First-principles data

crystal, space group, case, method, result
Y2Sc6O, Fm-3m, "Hf substituting for Y, 1 in 8", PBEsol, density of states within about 0.4 eV of the Fermi energy 1.385 states/eV per atom
Mn2AlGa5, C222, -, SevenNet-0 (machine-learned potential), E_form -0.05 eV/atom